Simulation summary

CoAl [Pm-3m], in biaxial tension in (100), equal strains in the plane, free along its normal | r2SCAN meta-GGA (remark: run without spin, though a magnetic state lies lower at the highest stress; past the first instability in r2SCAN) | Co–Co bond length (most elongated bond, biaxial strain ε = 6%): 2.989 Å | Co–Co bond length (most elongated bond, biaxial strain ε = 8%): 3.045 Å | Co–Co bond length (most elongated bond, biaxial strain ε = 10%): 3.102 Å | Co–Co bond length (most elongated bond, biaxial strain ε = 12%): 3.158 Å | Co–Co bond length (most elongated bond, biaxial strain ε = 14%): 3.215 Å | Co–Co bond length (most elongated bond, biaxial strain ε = 16%): 3.271 Å